Task: estimate the transition-state theory on HSE06-D3(BJ)//r2SCAN+rVV10 result for tricarbonyl(2,3-dimethylbutadiene)ruthenium adsorbed on a full inhibitor layer of acetic acid (bound by AcOH + NH2* → C2H3O2* + NH3; 4.3 per nm²) on a-Si3N4 with 4.3 NH2/nm² and 4.3 NH/nm² (1.16 nm² cell) (remark: not checked against measurements; one patch of a glass that a learned potential made; the slab has a lower form; with estimated vibrations).
Answer: Arrhenius parameter E_a of molecular desorption at 250 °C 0.59 eV, log10[k_des,mol (s⁻¹)] at 150 °C 11.4 and log10[k_des,mol (s⁻¹)] at 250 °C 12.7